Computed values

rev-vdW-DF2 gives adsorbed SiF₄ on tetragonal WSi₂(112) (Si termination, 9.6 F/nm² preadsorbed) (slab cell with a surface area of 1.24 nm²) (remark: the surface itself rearranges; may include a further rebuilding of the surface) a max. F-Si bond length (adsorbate) of 1.59 angstrom.